First-principles data

Task: estimate the PBEsol result for a thin film exposing the (10-10) face of SrAl (approximately 12 Å thick, with In on the outermost Al sites).
Answer: density of states within about 0.2 eV of the Fermi level 1.001 states/eV per atom

Task: estimate the r2SCAN result for MgCuAs (No. 156).
Answer: density of states within about 0.2 eV of the Fermi level 0.095 states/eV per atom

Q: What does r2SCAN give for Fe2IrAl3 (No. 123)?
A: The density of states within about 0.2 eV of the Fermi level is 0.594 states/eV per atom, the spin polarisation near the Fermi level is -69.68 %, the elastic constant C33 is 348.1 GPa, the elastic constant C44 is 148.0 GPa and the largest spin moment on one atom is 0.846 μB.

Task: estimate the PBEsol result for a (1 1 0)-oriented Sc6As2S surface (No. 12) (3.5 Å thick film).
Answer: density of states within about 0.2 eV of the Fermi level 1.477 states/eV per atom

Task: estimate the PBEsol result for a (1 1 0)-oriented YAgCu surface (No. 107) (5.0 Å thick film).
Answer: density of states within about 0.2 eV of the Fermi level 0.817 states/eV per atom

Task: estimate the LDA result for AgCuNiSn (No. 166).
Answer: density of states within about 0.2 eV of the Fermi level 0.435 states/eV per atom

Q: What does r2SCAN give for a (1 0 0)-oriented In8Al surface (No. 139) (10.1 Å thick film) (remark: doubtful)?
A: The density of states within about 0.2 eV of the Fermi level is 0.433 states/eV per atom.

Q: What does BLYP give for the (110) surface of Hf5In3 (P4/mmm) (6.5 Å film)?
A: The density of states within about 0.2 eV of the Fermi level is 1.257 states/eV per atom.

Task: estimate the r2SCAN result for TaRuCoZn (No. 216).
Answer: density of states within about 0.2 eV of the Fermi level 0.129 states/eV per atom

Task: estimate the r2SCAN+SOC result for RhSn2 (No. 140).
Answer: density of states within about 0.2 eV of the Fermi level 0.375 states/eV per atom

Q: What does HSE06 give for Sc2Ag3 (No. 139)?
A: The density of states within about 0.2 eV of the Fermi level is 0.450 states/eV per atom.

Task: estimate the BEEF-vdW result for the (001) surface of Ag4Zn2Ga5 (C2/m) (12.6 Å film) (remark: doubtful).
Answer: density of states within about 0.2 eV of the Fermi level 0.287 states/eV per atom

Q: What does r2SCAN give for a (10-11)-oriented MgNi2In4 surface (No. 166) (3.7 Å thick film) (remark: doubtful)?
A: The density of states within about 0.2 eV of the Fermi level is 0.534 states/eV per atom.

Q: What does LDA give for a (1 1 0)-oriented Ti2NbIn surface (No. 225) (4.6 Å thick film)?
A: The density of states within about 0.2 eV of the Fermi level is 1.427 states/eV per atom.

Q: What does LDA give for KPrTe2 (R-3m)?
A: The density of states within about 0.2 eV of the Fermi level is 3.444 states/eV per atom, the mean Fermi velocity is 0.253 10⁵ m/s, the spin polarisation near the Fermi level is 100 % and the largest spin moment on one atom is 2.070 μB.

Task: estimate the PBEsol result for a (0 1 0)-oriented Ag6ZnGa5 surface (No. 12) (4.4 Å thick film) (remark: doubtful).
Answer: density of states within about 0.2 eV of the Fermi level 0.616 states/eV per atom